Crystal, Case, Functional, Remark, Smallest bond length d(W–W) [Å], Longest W-W bond distance [Å], Distance from surface W to the bonded Si atom of the adsorbate [Å]
adsorbate-free W (110) facet, "surface W atom (bonded to 10 W, and to Si of the adsorbate; 0.1 Å above the adsorbate-free surface's top heavy atom) beside reacted SiH2Cl2 (split into SiH2 (on W) and 2 × Cl (on W)), coverage 0.88 per nm²", r²SCAN+rVV10, other products may be lower, 2.72, 3.21, 2.67